Computed values

| Formula | Symmetry | System | Theory | Remark | Result |
|---|---|---|---|---|---|
| ZrO<sub>2</sub>(s) | P21/c | etch reaction ZrO2(s) + 4 CH3SH(g) → Zr(SCH3)4(g) + 2 H2O(g) | r2SCAN+rVV10 | - | overall reaction energy per atom removed 3.42 eV |
| amorphous-phase La<sub>2</sub>Si<sub>2</sub>O<sub>7</sub> | - | one Ar atom, most stable site in a single supercell, center 2.22 Å from the nearest unperturbed host atom, shortest guest–host distance d(Ar–O) = 2.84 Å | r2SCAN on r2SCAN+rVV10 geometries | not checked against measurements; a learned potential made the glass; bonds of the glass change | solution energy (from the free gas, negative if bound) 0.69 eV |
| bare Cu(111) | - | band of the Ru-O stretch of O bonded to Ru (one mode per cell) at the reacting site after the step RuO4 → RuO3* + O*, 0.9 nm² cell | r2SCAN+rVV10 | the product may have lower forms | mean length of the stretching bonds 1.668 Å; Cartesian force constant between the bond's two atoms (along the bond) 40.5 eV/Å² |
| gaseous ZrCl2(OH)2 | - | name: dichlorodihydroxozirconium | G0W0@ωB97X-D3(BJ)//ωB97X-D3(BJ) | not checked against measurements | binding energy of occupied level 1 (counted from the highest, with levels of like energy grouped) 11.4 eV; binding energy of occupied level 2 (counted from the highest, with levels of like energy grouped) 11.7 eV; binding energy of occupied level 3 (counted from the highest, with levels of like energy grouped) 12.1 eV; binding energy of occupied level 4 (counted from the highest, with levels of like energy grouped) 12.3 eV; binding energy of occupied level 5 (counted from the highest, with levels of like energy grouped) 12.6 eV; binding energy of occupied level 6 (counted from the highest, with levels of like energy grouped) 12.8 eV |